Compound, Symmetry, Functional, NN B–B separation [Å], Shortest Ba–B distance [Å], Shortest Y–B distance [Å]
BaYB12, "Fm-3m, #225", r2SCAN, 1.68, 3.07, 3.07